Calculated properties

crystal	system	method	remark	O 1s binding energy (referenced to the vacuum level of the adsorbate-free surface, calibrated to one measured line) [eV]	ΔEB(O 1s) relative to the substrate line [eV]
hydroxylated monoclinic HfO2(-111), with 2.3 terminal OH and 2.3 bridging OH per nm²	O atom (in C6H14O3V; bonded to V) of the adsorbed product of the step O-H* + VO(OiPr)3 → O-VO(OiPr)2* + iPrOH, coverage 0.76 per nm²	HSE06 ΔSCF on r2SCAN+rVV10 geometries	its lab check passed, but had no case like this; the product may have lower forms	535.74	0.55